DFT results

Compound  Space group  Functional  Result
C32H24N2O8Rh2  C2/m  r2SCAN+rVV10  electron effective mass for density of states calculations 5.6 mₑ; effective DOS N_c (T = 300 K) 3.3e+20 cm⁻³; splitting between the lowest and second-lowest conduction bands 0.43 eV; m_h* 2.5 mₑ; density-of-states mass m_d* for holes 8.1 mₑ; effective density of states in the valence band at 300 K 5.7e+20 cm⁻³
SnReF6  Fm-3m  DFT (r2SCAN)  E(VB) − E(VB−1) in the spin channel of the valence-band maximum 0.00 eV